Computed values

ωB97M-V/SMD//B3LYP-D4 predicts that the first intermediate in the aqueous cleavage of the Al-P bond of Al(OH)2(H2O)-PH2 (a cluster model of AlP) by HCl (3 further explicit waters, etchant at 1 mol/L, its parts already together, a path on which the metal first binds the new group; at this point: with the bond whole and a new group other than water on the metal) has a Wiberg bond index of the Al–P bond to the leaving group of 0.83, an IAO partial charge of the central Al of 1.19 e, a q_IAO(leaving P) of -0.33 e and an Al–Cl Wiberg index for the newly created bond of 0.76.